gallium nitride (GaN), vacancy–scandium defect pair (v_N–Sc_Ga), charge -1, spin 1, about Cs symmetry, nucleus: Ga with 4 N at 1.92 to 1.95 Å, 5.42 Å from the atom with the most spin, mean of 2 alike by r2SCAN on HSE06 geometries (remark: the ground state is unsure; the isotropic part lacks core polarization; in a test radical the isotropic part was over 25% off the all-electron value) → isotropic hyperfine parameter a(⁶⁹Ga) 41.4 MHz, axial hyperfine coupling constant b of ⁶⁹Ga (with A∥ = a + 2b) 2.10 MHz